Simulation summary

crystal, case, method, remark, "surface stress σ_s parallel to the 7.26 Å side of the cell (+ tensile, − compressive) [N/m]", in-plane surface stress normal to the 7.26 Å lattice vector (positive = tensile) [N/m], absolute shear surface stress along the 7.26 Å lattice vector [N/m]
a free-standing (111) film of 6 cation layers cut from monoclinic (P21/c) HfO2, bare, r2SCAN+rVV10, not checked against measurements, 4.84, 2.17, 1.42